Formula  Case  Theory  Remark  Result
C–N cleavage step CN(a) → C(a) + N(a) on the Ru(0001) facet precovered by CN at a surface density of 3.9 per nm²  slab area 1.02 × 10⁻¹⁴ cm² per cell  optB88-vdW//rev-vdW-DF2  the same calculation in rev-vdW-DF2 missed its lab check on clean surfaces' barriers  activation barrier from the adsorbed reactant 1.62 eV; reverse activation barrier from the separately adsorbed products 2.04 eV; energy of the transition state less that on the clean surface, both relative to the gas 0.63 eV
loss of one H atom from adsorbed AlHBr to the Mo(110) surface, leaving AlBr* and H*  -  optB88-vdW//rev-vdW-DF2  the same calculation in rev-vdW-DF2 missed its lab check; a bond is so stretched that an adsorbate may be little more than its pieces  activation barrier from the adsorbed reactant 0.15 eV